Simulation summary

Ca₄TeS₃ (space group Pm3̄m, no. 221)
functional: diffusion Monte Carlo on cohesion (with LDA's fixed nodes)
atomisation energy per atom calculated with diffusion QMC: 4.50 eV/atom

SrBi2O6 (space group P-31m)
functional: AFQMC on the volume (against r²SCAN)
volume correction ΔV/V from AFQMC: -1.7 %

Zn₅Se₄S (space group I4̄, no. 82), (120)-oriented surface
functional: r²SCAN+rVV10
E_surf: 0.58 J m⁻²

Cr₃V (space group Fm3̄m, no. 225)
functional: r²SCAN
net magnetic moment μ: 0.12 μB/atom

ErNiGeSi2 (space group Cmmm)
functional: r²SCAN
volume per atom: 16.4 Å³/atom

Rh₃Fe₁₃ (space group P4/mmm, no. 123), (102)-oriented surface
functional: r²SCAN
E_surf: 2.55 J m⁻²

Ni₄YO₈ (space group R3̄m, no. 166)
functional: r²SCAN
density: 4.96 g/cm^3
cohesive energy: 5.03 eV/atom
density of states at the Fermi level: 0.29 per eV per atom

MgZnO2 (space group Pna21)
functional: HSE06
ΔHf: -2.13 eV/atom

Li₄B₂O₅ (space group C2/c, no. 15)
functional: r²SCAN+rVV10
shear modulus μ: 38 GPa
elastic modulus (E): 98 GPa

Cd4ZnSe5 (space group R3m), (11-20) surface
functional: r²SCAN+rVV10
E_vac − E_VBM: 5.96 eV

IrKP (space group Cmce, no. 64), (100)-oriented surface
functional: r²SCAN+rVV10
work function φ: 1.61 eV

Fe₂Hf₃Si₃ (space group Cmcm, no. 63)
functional: PBEsol
shear modulus μ: 104 GPa
elastic modulus (E): 262 GPa